Calculated properties

According to r2SCAN+rVV10, an unsupported (101) nanosheet comprising 8 cationic layers of orthorhombic Pca21-Hf0.5Zr0.5O2 (polar axis along c, alternating Hf and Zr planes, 3 HF adsorbed per 37 Å² surface cell on each side) (remark: not checked against measurements; it may have no barrier to the lower form; only metastable) has a mean bond length in cation layer 7 (counted from the polarization's positive face) of 2.135 Å and a mean bond length in cation layer 8 (counted from the polarization's positive face) of 2.099 Å.